Computed values

Formula & Case & Functional & Remark & Nuclear quadrupole interaction constant C_Q(¹¹⁵In) [MHz] & Electric field gradient asymmetry parameter \\
\hline
amorphous InGaZnO4 of low density (5.24 g/cm³) & In atom (with a share of the trapped electrons; neighbours O at 2.13, 2.14 and 2.15 Å; nearest metal Ga at 2.64 Å; 2.62 Å from the defect) at interstitial H (charge -1; as a hydroxyl; nearest metals Zn at 2.5 Å, Ga at 2.5 Å, In at 2.6 Å, In at 2.7 Å and Zn at 3.0 Å) & DFT (r2SCAN) & such values missed their lab check, which had only other elements; a learned potential made the glass; metals trap two of the electrons, and in HSE06 such forms are almost never as stable as charge +1; includes a lasting rearrangement of the glass; the sign means little, as η is near 1 & 253 & 0.95 \\